Simulation summary

| Compound | Space group | Case | Method | Remark | Result |
|---|---|---|---|---|---|
| Ga8Ni4Ca | C2/m, monoclinic | neutral missing Ga atom (10-fold site), 26-atom cell | PBEsol | - | density of states within about 0.4 eV of the Fermi energy 0.436 states/eV per atom |
| AgRh4La2Sb3 | P-4m2, tetragonal | Ba on the La site, 1 in 8 | HSE06 | - | density of states within about 0.4 eV of the Fermi energy 0.433 states/eV per atom |
| Ni3Pt2Co3 | P-4m2, tetragonal | Fe on the Co site (next to 2 Co, 6 Ni and 4 Pt), 1 in 12 | PBEsol | - | density of states within about 0.4 eV of the Fermi energy 1.212 states/eV per atom; spin polarisation of the electronic states near the Fermi level -54.06 %; net spin magnetization integrated over the cell 33.39 μB; maximum local spin moment 2.853 μB |
| YLaPS | R3m, rhombohedral | - | r2SCAN | - | density of states within about 0.4 eV of the Fermi energy 0.348 states/eV per atom |
| NiPtCa2N | P4/mmm, tetragonal | neutral missing Ni atom, 30-atom cell | PBEsol | - | density of states within about 0.4 eV of the Fermi energy 0.365 states/eV per atom; spin polarisation of the electronic states near the Fermi level -2.47 %; net spin magnetization integrated over the cell 1.294 μB; maximum local spin moment 0.416 μB |
| CoTe | P4/nmm | - | vdW-DF-cx | - | density of states within about 0.4 eV of the Fermi energy 0.979 states/eV per atom |
| Sn2Ir2Ba | Cmme, orthorhombic | Ge on the Sn site (4-fold site), 1 in 12 | PBEsol | - | density of states within about 0.4 eV of the Fermi energy 0.577 states/eV per atom |
| SnSb3 | Pmm2, orthorhombic | Bi on the Sb site (next to 2 Sb and 4 Sn), 1 in 24 | HSEsol | doubtful: the cells may differ in a second way, such as a distortion that only some of them made, so their differences needn't come from the stated change | density of states within about 0.4 eV of the Fermi energy 0.404 states/eV per atom |
| Cu7Pt2Co3 | P2/m, monoclinic | - | HSE06 | - | density of states within about 0.4 eV of the Fermi energy 0.282 states/eV per atom; spin polarisation of the electronic states near the Fermi level -19.94 %; maximum local spin moment 2.198 μB |
| ordered Ba0.5Sr0.5PdP | P-3m1, trigonal | Se on the P site, 1 in 8 | MS2 | - | density of states within about 0.4 eV of the Fermi energy 0.438 states/eV per atom |
| WPt2 | Immm | Y substituting for Pt, 1 in 18 | HSE06 | - | density of states within about 0.4 eV of the Fermi energy 0.452 states/eV per atom |
| Pd3NiCo2Ti6 | Cmmm, orthorhombic | - | r2SCAN+rVV10 | - | density of states within about 0.4 eV of the Fermi energy 1.125 states/eV per atom |